Simulation summary

amorphous InGaZnO₄ generated with a cooling rate of 270 K/ps, O atom (bonded to 1 Ga and 3 Zn; 3.45 Å from the defect) at interstitial H (charge +1; as a hydroxyl; nearest metals In at 2.5 Å, Zn at 2.5 Å, Zn at 2.7 Å, Zn at 2.7 Å and In at 2.7 Å)
functional: DFT (r2SCAN)
remark: such values missed their lab check; a learned potential made the glass
¹⁷O C_Q: -2.90 MHz
electric field gradient asymmetry parameter: 0.28